First-principles data

| crystal | symmetry | case | method | result |
|---|---|---|---|---|
| Hf3TiCN3 | Amm2 | - | DFT (r2SCAN) | density of electronic states g(E) within roughly 0.2 eV on either side of the Fermi level 0.298 states/eV per atom |
| Ni-Ir compound NiIr5 | No. 187 | - | r²SCAN+rVV10 | density of electronic states g(E) within roughly 0.2 eV on either side of the Fermi level 1.203 states/eV per atom; intraband plasma frequency ωp (isotropic average) 7.003 eV; basal-plane Drude plasma energy ħω_p 7.353 eV; c-axis Drude plasma frequency 6.244 eV; orientationally averaged ρλ figure of merit 5.538 10⁻¹⁶ Ω m²; ρ0λ within the basal plane 5.146 10⁻¹⁶ Ω m² |
| In-Al compound In2Al | No. 140 | - | HSEsol | density of electronic states g(E) within roughly 0.2 eV on either side of the Fermi level 0.366 states/eV per atom |
| In3NAs2 | No. 156 | uniaxial [0001] strain of +3%, laterally clamped | optB88-vdW | density of electronic states g(E) within roughly 0.2 eV on either side of the Fermi level 0.152 states/eV per atom |
| TiTaAl2 | P2/m | - | hybrid DFT (HSE06) | density of electronic states g(E) within roughly 0.2 eV on either side of the Fermi level 0.569 states/eV per atom; mean magnitude of the group velocity on the Fermi surface 3.368 10⁵ m/s |
| silver cadmium vanadium telluride (Ag2CdVTe4) | No. 121 | - | PBEsol+SOC | density of electronic states g(E) within roughly 0.2 eV on either side of the Fermi level 0.423 states/eV per atom; largest on-site spin moment 1.300 Bohr magnetons; largest orbital moment magnitude on any atom 0.025 Bohr magnetons |
| Mg-Zr-Pd-Zn compound MgZrPdZn | No. 216 | - | rev-vdW-DF2 | density of electronic states g(E) within roughly 0.2 eV on either side of the Fermi level 0.516 states/eV per atom; mean magnitude of the group velocity on the Fermi surface 3.846 10⁵ m/s |
| lanthanum nickel aluminum germanide (LaNiAl4Ge2) | No. 166 | under biaxial strain of +2% in the (0001) plane | WC | density of electronic states g(E) within roughly 0.2 eV on either side of the Fermi level 0.254 states/eV per atom |
| Ba-Pd-Cu compound BaPd2Cu3 | No. 191 | - | DFT (r2SCAN) | density of electronic states g(E) within roughly 0.2 eV on either side of the Fermi level 0.273 states/eV per atom; intraband plasma frequency ωp (isotropic average) 4.778 eV; basal-plane Drude plasma energy ħω_p 4.728 eV; c-axis Drude plasma frequency 4.877 eV; orientationally averaged ρλ figure of merit 16.24 10⁻¹⁶ Ω m²; ρ0λ within the basal plane 15.96 10⁻¹⁶ Ω m² |
| thallium gold antimonide (TlAu2Sb) | No. 6 | - | DFT (PBEsol) | density of electronic states g(E) within roughly 0.2 eV on either side of the Fermi level 0.363 states/eV per atom; isotropic shear modulus μ (Hill approximation) 17.02 GPa; aggregate Young's modulus Y (VRH) 47.79 GPa; VRH Poisson's ratio 0.404; speed of sound (longitudinal, polycrystalline) 2.807 km s⁻¹; polycrystalline transverse sound velocity 1.125 km s⁻¹ |
| TiNi2 | Fd-3m | +1.6% uniaxial strain along [001], other dimensions held | hybrid DFT (HSE06) | density of electronic states g(E) within roughly 0.2 eV on either side of the Fermi level 0.551 states/eV per atom; elastic strain energy 3.005 meV per atom; uniaxial normal stress (compression negative) 4.814 GPa |
| TiZr5C3 | R3 | on the lattice of TiTa5C3 | DFT (LDA) | density of electronic states g(E) within roughly 0.2 eV on either side of the Fermi level 0.738 states/eV per atom |